r2SCAN+rVV10 predicts that anatase-phase TiO<sub>2</sub> in which 1 Sc and 1 V replace Ti atoms in a cell of 8 formula units (most stable of the configurations tested, unstressed P-42m structure, axes as in ideal anatase with a ≤ b) (remark: this method missed its lab check) has a soft TO mode frequency for E ∥ a of 192 cm-1, a soft-mode frequency ω<sub>s</sub> in the b direction of 192 cm-1, a frequency of the soft mode polarized along c of 304 cm-1, a soft-mode fraction of the ionic dielectric constant along a of 0.13, a soft-mode dielectric strength normalised to the sum over all polar phonons (E ∥ b) of 0.13 and a soft-mode fraction of the ionic dielectric constant along c of 0.58.